first TS of the aqueous InCl2(H2O)-OIn(OH)2(H2O) + HCl reaction (In-O bond breaking, cluster model of In2O3), 3 further explicit waters, etchant at 1 mol/L, its parts already together, a path on which the metal first binds the new group; at this point: In-Cl forms
functional: ωB97M-V/SMD//B3LYP-D4
Wiberg bond order between the central In and the leaving O: 0.37
IAO atomic charge at the In centre: 1.27 e
IAO partial charge of the leaving oxygen atom: -0.89 e
Wiberg bond index of the forming In–Cl bond: 0.21